Computed values

Σ3 (111)[1-10] symmetric tilt grain boundary in fcc Cu, pulled along its normal at 0 K with the lateral lattice held, 12-site bicrystal 2.5 Å across at its narrowest with boundaries 12 Å apart; RPBE (remark: not checked against measurements; too small to tell from the scatter between runs); change in the ideal tensile strength from the perfect crystal's (that being pulled the same way in its smallest cell): -0.2 %